Simulation summary

La2CrO6 (C2/c), at 300 K
functional: r2SCAN
lattice thermal conductivity (a): 1.8 W/(m K)
lattice thermal conductivity (b): 2.7 W/(m K)
lattice thermal conductivity (c): 3.0 W/(m K)

Ba2AuBi5 (I4mm)
functional: r2SCAN+rVV10
field gradient Vzz (Au): 18.3 ×10²¹ V/m²
field gradient's asymmetry (Au): 0.00